Calculated properties

At the r2SCAN+rVV10 level, one HF molecule in amorphous SiO2 of low density (at one cell's bottleneck, in a ring of 9 Si and 9 O atoms, centred 2.56 Å from the nearest atom of the undisturbed glass, closest contact H to O 2.08 Å) (remark: the glass is a bond-switching model; a lower path may be missing) shows a site-to-site jump distance across the barrier of 1.3 Å, a net displacement of the most displaced host atom in the barrier-crossing event of 0.1 Å, an Em of that single hop from its higher-energy site (coarser settings) of 0.10 eV and a diffusion barrier of that individual hop from its more stable site, with coarser settings of 0.13 eV.